CuInSeS [I2₁2₁2₁] by Boltzmann equation in r2SCAN => Wigner coherence term as a fraction of the total lattice thermal conductivity at 300 K (r2SCAN, Boltzmann transport) 1.69 %, κL anisotropy (max/min) at 300 K from the r²SCAN phonon BTE 1.06, smallest principal value of the lattice thermal conductivity tensor at 300 K calculated with the r²SCAN functional 6.12 W/(m K), mean relative phonon linewidth at 300 K (BTE, r2SCAN) 2.88 %, r2SCAN BTE lattice thermal conductivity at 300 K, averaged over x, y and z 6.32 W/(m K)
Ba2InSbO6 [Fm-3m] by Boltzmann equation in r2SCAN => Wigner coherence term as a fraction of the total lattice thermal conductivity at 300 K (r2SCAN, Boltzmann transport) 7.21 %, κL anisotropy (max/min) at 300 K from the r²SCAN phonon BTE 1.00, lattice contribution to the thermal conductivity along the least conducting axis at 300 K, calculated by solving the BTE with the r²SCAN functional 5.17 W/(m K), mean relative phonon linewidth at 300 K (BTE, r2SCAN) 2.61 %, r2SCAN BTE lattice thermal conductivity at 300 K, averaged over x, y and z 5.17 W/(m K)
ε-lutetium sulfide by Boltzmann equation in r2SCAN => Wigner coherence term as a fraction of the total lattice thermal conductivity at 300 K (r2SCAN, Boltzmann transport) 2.00 %, κL anisotropy (max/min) at 300 K from the r²SCAN phonon BTE 1.29, lattice contribution to the thermal conductivity along the least conducting axis at 300 K, calculated by solving the BTE with the r²SCAN functional 5.96 W/(m K), mean relative phonon linewidth at 300 K (BTE, r2SCAN) 1.72 %, r2SCAN BTE lattice thermal conductivity at 300 K, averaged over x, y and z 6.54 W/(m K)
Cu2ZnSnTeSe3 [Cm] by Boltzmann equation in r2SCAN => Wigner coherence term as a fraction of the total lattice thermal conductivity at 300 K (r2SCAN, Boltzmann transport) 1.88 %, mean relative phonon linewidth at 300 K (r2SCAN) 2.3 %
gallium monoxide [Imm2] by Boltzmann equation in r2SCAN => Wigner coherence term as a fraction of the total lattice thermal conductivity at 300 K (r2SCAN, Boltzmann transport) 0.20 %, κL anisotropy (max/min) at 300 K from the r²SCAN phonon BTE 1.89, lattice contribution to the thermal conductivity along the least conducting axis at 300 K, calculated by solving the BTE with the r²SCAN functional 22.82 W/(m K), mean relative phonon linewidth at 300 K (BTE, r2SCAN) 0.77 %, r2SCAN BTE lattice thermal conductivity at 300 K, averaged over x, y and z 32.72 W/(m K)
LaLu(PO₄)₂ [I4̄m2] by Boltzmann equation in r2SCAN => Wigner coherence term as a fraction of the total lattice thermal conductivity at 300 K (r2SCAN, Boltzmann transport) 4.53 %, κL anisotropy (max/min) at 300 K from the r²SCAN phonon BTE 1.19, lattice contribution to the thermal conductivity along the least conducting axis at 300 K, calculated by solving the BTE with the r²SCAN functional 4.89 W/(m K), mean relative phonon linewidth at 300 K (BTE, r2SCAN) 1.57 %, r2SCAN BTE lattice thermal conductivity at 300 K, averaged over x, y and z 5.20 W/(m K), mean phonon thermal conductivity κph at 300 K and 20 nm grain size calculated with the r2SCAN functional 2.61 W/(m K)
Cd₂Ge₂AsP₃ [C2] by Boltzmann equation in r2SCAN+rVV10 => Wigner coherence term as a fraction of the total lattice thermal conductivity at 300 K (r2SCAN, Boltzmann transport) 0.51 %, κL anisotropy (max/min) at 300 K from the r²SCAN phonon BTE 1.14, lattice contribution to the thermal conductivity along the least conducting axis at 300 K, calculated by solving the BTE with the r²SCAN functional 9.58 W/(m K), mean relative phonon linewidth at 300 K (BTE, r2SCAN) 0.83 %, isotropically averaged lattice contribution to the thermal conductivity at 300 K (vdW-corrected r2SCAN) 10.2 W/(m K)
Ca3UO6 [R-3] by Boltzmann equation in r2SCAN => Wigner coherence term as a fraction of the total lattice thermal conductivity at 300 K (r2SCAN, Boltzmann transport) 6.84 %, κL anisotropy (max/min) at 300 K from the r²SCAN phonon BTE 1.05, smallest principal value of the lattice thermal conductivity tensor at 300 K calculated with the r²SCAN functional 6.00 W/(m K), mean relative phonon linewidth at 300 K (BTE, r2SCAN) 1.63 %, r2SCAN BTE lattice thermal conductivity at 300 K, averaged over x, y and z 6.20 W/(m K)
Y₅AuSe₄ [I4/m] by Boltzmann equation in r2SCAN+rVV10 => Wigner coherence term as a fraction of the total lattice thermal conductivity at 300 K (r2SCAN, Boltzmann transport) 1.23 %, mode-averaged phonon linewidth normalized by frequency at 300 K in r2SCAN with van der Waals corrections 0.5 %
CaHgO₂ [R3̄m] by Boltzmann equation in r2SCAN => Wigner coherence term as a fraction of the total lattice thermal conductivity at 300 K (r2SCAN, Boltzmann transport) 0.99 %, κL anisotropy (max/min) at 300 K from the r²SCAN phonon BTE 1.49, lattice contribution to the thermal conductivity along the least conducting axis at 300 K, calculated by solving the BTE with the r²SCAN functional 14.49 W/(m K), mean relative phonon linewidth at 300 K (BTE, r2SCAN) 2.16 %, average lattice thermal conductivity at 300 K (r2SCAN) 16.8 W/(m K)
In₂GeS [I4̄2d] by Boltzmann equation in r2SCAN => Wigner coherence term as a fraction of the total lattice thermal conductivity at 300 K (r2SCAN, Boltzmann transport) 1.53 %, κL anisotropy (max/min) at 300 K from the r²SCAN phonon BTE 1.04, lattice contribution to the thermal conductivity along the least conducting axis at 300 K, calculated by solving the BTE with the r²SCAN functional 7.80 W/(m K), mean relative phonon linewidth at 300 K (BTE, r2SCAN) 1.02 %, r2SCAN BTE lattice thermal conductivity at 300 K, averaged over x, y and z 8.03 W/(m K), mean phonon thermal conductivity κph at 300 K and 20 nm grain size calculated with the r2SCAN functional 1.96 W/(m K)
In₄AsP₃ [Amm2] by Boltzmann equation in r2SCAN+rVV10 => Wigner coherence term as a fraction of the total lattice thermal conductivity at 300 K (r2SCAN, Boltzmann transport) 0.22 %, κL anisotropy (max/min) at 300 K from the r²SCAN phonon BTE 1.12, lattice contribution to the thermal conductivity along the least conducting axis at 300 K, calculated by solving the BTE with the r²SCAN functional 32.59 W/(m K), mean relative phonon linewidth at 300 K (BTE, r2SCAN) 0.59 %, isotropically averaged lattice contribution to the thermal conductivity at 300 K (vdW-corrected r2SCAN) 33.9 W/(m K)
barium cadmium tantalate [P3̄m1] by Boltzmann equation in r2SCAN => Wigner coherence term as a fraction of the total lattice thermal conductivity at 300 K (r2SCAN, Boltzmann transport) 25.00 %, κL anisotropy (max/min) at 300 K from the r²SCAN phonon BTE 1.49, lattice contribution to the thermal conductivity along the least conducting axis at 300 K, calculated by solving the BTE with the r²SCAN functional 1.77 W/(m K), mean relative phonon linewidth at 300 K (BTE, r2SCAN) 4.50 %, average lattice thermal conductivity at 300 K (r2SCAN) 2.36 W/(m K)
Cd4ZnTe5 [R3m] by Boltzmann equation in r2SCAN => Wigner coherence term as a fraction of the total lattice thermal conductivity at 300 K (r2SCAN, Boltzmann transport) 2.72 %, κL anisotropy (max/min) at 300 K from the r²SCAN phonon BTE 1.04, lattice contribution to the thermal conductivity along the least conducting axis at 300 K, calculated by solving the BTE with the r²SCAN functional 3.82 W/(m K), mean relative phonon linewidth at 300 K (BTE, r2SCAN) 2.34 %, average lattice thermal conductivity at 300 K (r2SCAN) 3.91 W/(m K)
barium magnesium fluoride [Cmc2₁] by Boltzmann equation in r2SCAN => Wigner coherence term as a fraction of the total lattice thermal conductivity at 300 K (r2SCAN, Boltzmann transport) 26.00 %, κL anisotropy (max/min) at 300 K from the r²SCAN phonon BTE 1.58, lattice contribution to the thermal conductivity along the least conducting axis at 300 K, calculated by solving the BTE with the r²SCAN functional 1.26 W/(m K), mean relative phonon linewidth at 300 K (BTE, r2SCAN) 6.00 %, average lattice thermal conductivity at 300 K (r2SCAN) 1.69 W/(m K)
CuGa₃As₂Te₂ [P4̄m2] by Boltzmann equation in r2SCAN+rVV10 => Wigner coherence term as a fraction of the total lattice thermal conductivity at 300 K (r2SCAN, Boltzmann transport) 0.48 %, κL anisotropy (max/min) at 300 K from the r²SCAN phonon BTE 1.58, lattice contribution to the thermal conductivity along the least conducting axis at 300 K, calculated by solving the BTE with the r²SCAN functional 9.88 W/(m K), mode-averaged phonon linewidth normalized by frequency at 300 K in r2SCAN with van der Waals corrections 0.7 %, r2SCAN BTE lattice thermal conductivity at 300 K, averaged over x, y and z 13.74 W/(m K)
Ba₂HfO₄ [I4/mmm] by Boltzmann equation in r2SCAN => Wigner coherence term as a fraction of the total lattice thermal conductivity at 300 K (r2SCAN, Boltzmann transport) 6.35 %, κL anisotropy (max/min) at 300 K from the r²SCAN phonon BTE 1.41, lattice contribution to the thermal conductivity along the least conducting axis at 300 K, calculated by solving the BTE with the r²SCAN functional 3.56 W/(m K), mean relative phonon linewidth at 300 K (r2SCAN) 3.1 %, average lattice thermal conductivity at 300 K (r2SCAN) 4.52 W/(m K)
orthorhombic MgGeN2 [Pna21] by Boltzmann equation in r2SCAN+rVV10 => Wigner coherence term as a fraction of the total lattice thermal conductivity at 300 K (r2SCAN, Boltzmann transport) 0.40 %, κL anisotropy (max/min) at 300 K from the r²SCAN phonon BTE 1.09, lattice contribution to the thermal conductivity along the least conducting axis at 300 K, calculated by solving the BTE with the r²SCAN functional 63.21 W/(m K), mean relative phonon linewidth at 300 K (BTE, r2SCAN) 0.40 %, r2SCAN BTE lattice thermal conductivity at 300 K, averaged over x, y and z 66.33 W/(m K)
AgZn₂AlO₄ [I4̄2m] by Boltzmann equation in r2SCAN => Wigner coherence term as a fraction of the total lattice thermal conductivity at 300 K (r2SCAN, Boltzmann transport) 5.21 %, κL anisotropy (max/min) at 300 K from the r²SCAN phonon BTE 1.24, lattice contribution to the thermal conductivity along the least conducting axis at 300 K, calculated by solving the BTE with the r²SCAN functional 3.66 W/(m K), mean relative phonon linewidth at 300 K (BTE, r2SCAN) 2.39 %, average lattice thermal conductivity at 300 K (r2SCAN) 4.26 W/(m K)
Zr₃SnO₈ [P4̄3m] by Boltzmann equation in r2SCAN => Wigner coherence term as a fraction of the total lattice thermal conductivity at 300 K (r2SCAN, Boltzmann transport) 16.00 %, κL anisotropy (max/min) at 300 K from the r²SCAN phonon BTE 1.00, smallest principal value of the lattice thermal conductivity tensor at 300 K calculated with the r²SCAN functional 4.17 W/(m K), mean relative phonon linewidth at 300 K (BTE, r2SCAN) 3.50 %, r2SCAN BTE lattice thermal conductivity at 300 K, averaged over x, y and z 4.17 W/(m K)
palladium sulfite [P2₁/m] by Boltzmann equation in r2SCAN+rVV10 => Wigner coherence term as a fraction of the total lattice thermal conductivity at 300 K (r2SCAN, Boltzmann transport) 4.24 %, lattice thermal conductivity anisotropy κ_max/κ_min at 300 K (dispersion-corrected r2SCAN) 8.42, lattice contribution to the thermal conductivity along the least conducting axis at 300 K, calculated by solving the BTE with the r²SCAN functional 1.26 W/(m K), mode-averaged phonon linewidth normalized by frequency at 300 K in r2SCAN with van der Waals corrections 2.6 %, r2SCAN BTE lattice thermal conductivity at 300 K, averaged over x, y and z 6.05 W/(m K)
Be₂GeSiAs₄ [I4̄] by Boltzmann equation in r2SCAN => Wigner coherence term as a fraction of the total lattice thermal conductivity at 300 K (r2SCAN, Boltzmann transport) 0.08 %, κL anisotropy (max/min) at 300 K from the r²SCAN phonon BTE 1.05, lattice contribution to the thermal conductivity along the least conducting axis at 300 K, calculated by solving the BTE with the r²SCAN functional 56.18 W/(m K), mean relative phonon linewidth at 300 K (BTE, r2SCAN) 0.27 %, average lattice thermal conductivity at 300 K (r2SCAN) 58.17 W/(m K)
SrRuO4 [I41/a] by Boltzmann equation in r2SCAN => Wigner coherence term as a fraction of the total lattice thermal conductivity at 300 K (r2SCAN, Boltzmann transport) 22.36 %, mean relative phonon linewidth at 300 K (BTE, r2SCAN) 4.45 %
NiPtF₆ [R3̄] by Boltzmann equation in r2SCAN => Wigner coherence term as a fraction of the total lattice thermal conductivity at 300 K (r2SCAN, Boltzmann transport) 2.46 %, mean relative phonon linewidth at 300 K (BTE, r2SCAN) 2.16 %
AgCdAlTe₃ [Cm] by Boltzmann equation in r2SCAN => Wigner coherence term as a fraction of the total lattice thermal conductivity at 300 K (r2SCAN, Boltzmann transport) 3.00 %, κL anisotropy (max/min) at 300 K from the r²SCAN phonon BTE 1.29, lattice contribution to the thermal conductivity along the least conducting axis at 300 K, calculated by solving the BTE with the r²SCAN functional 1.73 W/(m K), mean relative phonon linewidth at 300 K (BTE, r2SCAN) 3.00 %, average lattice thermal conductivity at 300 K (r2SCAN) 1.95 W/(m K)
BiSbO4 [P-1] by Boltzmann equation in r2SCAN => Wigner coherence term as a fraction of the total lattice thermal conductivity at 300 K (r2SCAN, Boltzmann transport) 17.59 %, κL anisotropy (max/min) at 300 K from the r²SCAN phonon BTE 1.34, lattice contribution to the thermal conductivity along the least conducting axis at 300 K, calculated by solving the BTE with the r²SCAN functional 2.27 W/(m K), mean relative phonon linewidth at 300 K (BTE, r2SCAN) 2.73 %, average lattice thermal conductivity at 300 K (r2SCAN) 2.7 W/(m K)
In2Te2S [Imm2] by Boltzmann equation in r2SCAN+rVV10 => Wigner coherence term as a fraction of the total lattice thermal conductivity at 300 K (r2SCAN, Boltzmann transport) 1.51 %, κL anisotropy (max/min) at 300 K from the r²SCAN phonon BTE 2.57, lattice contribution to the thermal conductivity along the least conducting axis at 300 K, calculated by solving the BTE with the r²SCAN functional 1.72 W/(m K), mean relative phonon linewidth at 300 K (BTE, r2SCAN) 2.03 %, r2SCAN BTE lattice thermal conductivity at 300 K, averaged over x, y and z 2.93 W/(m K)
Ga2GeTe [I-42d] by Boltzmann equation in r2SCAN => Wigner coherence term as a fraction of the total lattice thermal conductivity at 300 K (r2SCAN, Boltzmann transport) 1.52 %, κL anisotropy (max/min) at 300 K from the r²SCAN phonon BTE 1.10, lattice contribution to the thermal conductivity along the least conducting axis at 300 K, calculated by solving the BTE with the r²SCAN functional 9.20 W/(m K), mean relative phonon linewidth at 300 K (BTE, r2SCAN) 0.93 %, r2SCAN BTE lattice thermal conductivity at 300 K, averaged over x, y and z 9.80 W/(m K)
B3 beryllium selenide by Boltzmann equation in r2SCAN+rVV10 => Wigner coherence term as a fraction of the total lattice thermal conductivity at 300 K (r2SCAN, Boltzmann transport) 0.35 %, κL anisotropy (max/min) at 300 K from the r²SCAN phonon BTE 1.00, lattice contribution to the thermal conductivity along the least conducting axis at 300 K, calculated by solving the BTE with the r²SCAN functional 105.47 W/(m K), mean relative phonon linewidth at 300 K (BTE, r2SCAN) 0.18 %, r2SCAN BTE lattice thermal conductivity at 300 K, averaged over x, y and z 105.47 W/(m K)
KSb [P21/c] by Boltzmann equation in r2SCAN => Wigner coherence term as a fraction of the total lattice thermal conductivity at 300 K (r2SCAN, Boltzmann transport) 16.75 %, κL anisotropy (max/min) at 300 K from the r²SCAN phonon BTE 1.68, lattice contribution to the thermal conductivity along the least conducting axis at 300 K, calculated by solving the BTE with the r²SCAN functional 0.51 W/(m K), mean relative phonon linewidth at 300 K (BTE, r2SCAN) 3.98 %, average lattice thermal conductivity at 300 K (r2SCAN) 0.652 W/(m K)
Gd2TiO5 [Pnma] by Boltzmann equation in r2SCAN => Wigner coherence term as a fraction of the total lattice thermal conductivity at 300 K (r2SCAN, Boltzmann transport) 7.86 %, mean relative phonon linewidth at 300 K (BTE, r2SCAN) 2.20 %
minrecordite CaZn(CO₃)₂ by Boltzmann equation in r2SCAN => Wigner coherence term as a fraction of the total lattice thermal conductivity at 300 K (r2SCAN, Boltzmann transport) 10.15 %, κL anisotropy (max/min) at 300 K from the r²SCAN phonon BTE 1.17, lattice contribution to the thermal conductivity along the least conducting axis at 300 K, calculated by solving the BTE with the r²SCAN functional 3.87 W/(m K), mean relative phonon linewidth at 300 K (BTE, r2SCAN) 2.86 %, average lattice thermal conductivity at 300 K (r2SCAN) 4.3 W/(m K)